According to RPBE, intermetallic TaNbW2 (#71) (remark: +1.27 eV on another face) has a hydrogen adsorption energy minus nitrogen adsorption energy calculated with the RPBE functional of 1.05 eV.